[DFT (PBEsol)] Pb substituting for Al at the Σ5 (210)[001] symmetric tilt grain boundary in fcc Al, one Pb atom per 0.18 nm² of boundary, pulled along its normal at 0 K with the lateral lattice held, 32-site bicrystal 4.0 Å across at its narrowest with boundaries 15 Å apart, strain counted from the clean bicrystal's length, tension positive (remark: not fully relaxed): normal stress under 24% tensile strain = 4.3 GPa, normal stress under 27% tensile strain = 4.3 GPa
[r2SCAN meta-GGA] hcp Ti, (11-21)[1-100] symmetric tilt GB, pulled along its normal at 0 K with the lateral lattice held, 36-site bicrystal 5.1 Å across at its narrowest with boundaries 13 Å apart, 520 eV cutoff, strain counted from the clean bicrystal's length, tension positive (remark: a lower structure of the boundary may exist; the cell's two boundaries interact; not fully relaxed): normal stress under 36% tensile strain = 12.3 GPa
[r2SCAN meta-GGA] B at interstitial positions of the Σ5 (310)[001] symmetric tilt grain boundary in fcc Cu, one B atom per 0.20 nm² of boundary, pulled along its normal at 0 K with the lateral lattice held, 40-site bicrystal 3.6 Å across at its narrowest with boundaries 12 Å apart, strain counted from the clean bicrystal's length, tension positive: normal stress under 0% tensile strain = -2.6 GPa, normal stress under 3% tensile strain = 3.1 GPa, normal stress under 6% tensile strain = 8.0 GPa, normal stress under 9% tensile strain = 11.5 GPa, normal stress under 12% tensile strain = 14.6 GPa, normal stress under 15% tensile strain = 17.1 GPa
[r2SCAN meta-GGA] a perfect crystal of fcc Ir, pulled normal to (331) at 0 K with the lateral lattice held and no shear, in its smallest cell, which allows no slip, tension positive: normal stress under 18% tensile strain = 47.3 GPa, normal stress under 18.75% tensile strain = 47.2 GPa, normal stress under 19.5% tensile strain = 47.0 GPa, normal stress under 21% tensile strain = 46.5 GPa, normal stress under 24% tensile strain = 45.4 GPa, normal stress under 27% tensile strain = 44.3 GPa
[r2SCAN meta-GGA] perfect crystal of CsCl-type RuAl, pulled normal to (111) at 0 K with the lateral lattice held and no shear, in its smallest cell, which allows no slip, tension positive: normal stress under 0% tensile strain = -0.2 GPa, normal stress under 3% tensile strain = 10.4 GPa, normal stress under 6% tensile strain = 18.2 GPa, normal stress under 9% tensile strain = 24.0 GPa, normal stress under 12% tensile strain = 28.1 GPa, normal stress under 15% tensile strain = 30.7 GPa
[r2SCAN meta-GGA] Ag Σ3 (111)[1-10] symmetric tilt grain boundary (fcc), pulled along its normal at 0 K with the lateral lattice held, 12-site bicrystal 2.9 Å across at its narrowest with boundaries 14 Å apart, 450 eV cutoff, strain counted from the clean bicrystal's length, tension positive: normal stress under 18% tensile strain = 13.1 GPa, normal stress under 21% tensile strain = 13.1 GPa
[RPBE] a perfect crystal of CsCl-type IrAl, pulled normal to (112) at 0 K with the lateral lattice held and no shear, in its smallest cell, which allows no slip, tension positive: normal stress under 30% tensile strain = 29.6 GPa, normal stress under 33% tensile strain = 29.5 GPa, normal stress under 36% tensile strain = 29.3 GPa
[DFT (PBEsol)] interstitial C at the Σ7 (321)[-111] symmetric tilt grain boundary in bcc W, one C atom per 0.38 nm² of boundary, pulled along its normal at 0 K with the lateral lattice held, 60-site bicrystal 5.5 Å across at its narrowest with boundaries 13 Å apart, strain counted from the clean bicrystal's length, tension positive: normal stress under 13.5% tensile strain = 28.9 GPa, normal stress under 15% tensile strain = 30.1 GPa
[r2SCAN meta-GGA] fcc Au with Sn in place of Au at its Σ7 (321)[-111] symmetric tilt grain boundary, one Sn atom per 0.32 nm² of boundary, pulled along its normal at 0 K with the lateral lattice held, 44-site bicrystal 5.1 Å across at its narrowest with boundaries 12 Å apart, strain counted from the clean bicrystal's length, tension positive: normal stress under 15% tensile strain = 6.2 GPa, normal stress under 18% tensile strain = 6.6 GPa, normal stress under 21% tensile strain = 6.7 GPa, normal stress under 24% tensile strain = 6.6 GPa